At the r2SCAN meta-GGA level, a substitutional vanadium impurity at the Al site in ordered In₀.₅Al₀.₅P (P4̄m2) shows a Bader charge of the V atom in charge state +1 of 1.37 e, a Bader charge of the V atom in charge state 0 of 1.32 e and a Bader charge of the V atom in charge state -1 of 1.18 e.